First-principles data

## amorphous InGaZnO4 quenched at 270 K/ps, Ga atom (neighbours O at 1.83, 1.86, 1.88 and 1.95 Å; nearest metal Ga at 2.96 Å; 2.15 Å from the defect) at an O vacancy (charge +2; the missing O was bonded to 1 In, 2 Ga and 1 Zn; nearest metals Ga at 2.1 Å, In at 2.2 Å, Ga at 2.3 Å, Zn at 2.4 Å and Ga at 3.6 Å)
DFT (r2SCAN) results
remark: not checked against measurements; a learned potential made the glass; without the cell's charged background, about 0.2 eV higher per unit of positive charge; with the core hole its sign may differ
initial-state Ga 1s binding-energy shift (relative to its element's mean in the defect-free film): 0.95 eV
initial-state Ga 1s binding-energy shift (relative to the same atom without the defect): 1.04 eV